DFT results

crystal; case; theory; remark; result
second transition state in the aqueous cleavage of the Ti-N bond of Ti(OH)3-NH2 (a cluster model of the oxidised surface of a nitride of Ti) by HF with H3O⁺; "3 further explicit waters, etchant at 1 mol/L, its parts already together, a path on which the metal first binds the new group; at this point: Ti-N breaks and H transfer"; ωB97M-V/SMD//B3LYP-D4; -; "Wiberg bond order (WBO) of the titanium–nitrogen bond to the leaving group 0.06; IAO charge on the central Ti atom 1.46 e; IAO atomic charge on the departing N atom -0.86 e"
a-InZnO (In:Zn = 1:2); "O atom (bonded to 3 In and 1 Zn; 3.71 Å from the defect) at an O vacancy (charge +2; the missing O was bonded to 4 In; nearest metals In at 2.4 Å, In at 2.4 Å, In at 2.5 Å, In at 2.7 Å and Zn at 3.0 Å)"; r²SCAN; "not checked against measurements; a learned potential made the glass; the structure isn't a minimum in HSE06; without the cell's charged background, about 0.2 eV higher per unit of positive charge; with the core hole its sign may differ"; "O 1s binding energy shift without final-state effects, relative to the O average in the defect-free film 0.01 eV; O 1s binding energy shift in the initial-state approximation, relative to the same atom without the defect -0.01 eV"